DFT results

With one-shot HSE06 on r²SCAN+rVV10 orbitals and geometries, we obtain for a free-standing cubic (P-43m) HfO2(111) slab with 5 cation layers (at +3% biaxial strain, bare, held to its symmetry) (remark: not checked against measurements; keeps its phase only while its symmetry is held; the k-mesh can miss a band edge) an ionization energy I at the face with positive polarization charge of 7.44 eV, an ionization energy of the negative polar surface of 7.39 eV, an EA (positive polar face) of 1.97 eV, a P− surface electron affinity of 1.92 eV and a computed bandgap (counting any surface states) of 5.5 eV.
With r²SCAN+rVV10, we obtain for an isolated slab with 3 metal-atom layers built from bulk ferroelectric Pca21 ZrO2 in the (001) orientation (polar axis c, with 2 H2O taken up on each face and 1 × (H⁺ taken off on the positive face and H⁺ added on the negative face) per 27 Å² cell) (remark: not checked against measurements; sensitive to the arrangement of H; the k-mesh can miss a band edge) an ionization energy I at the face with positive polarization charge of 6.07 eV, an ionization energy of the negative polar surface of 5.74 eV, an EA (positive polar face) of 1.63 eV, a P− surface electron affinity of 1.30 eV and a computed bandgap (counting any surface states) of 4.4 eV.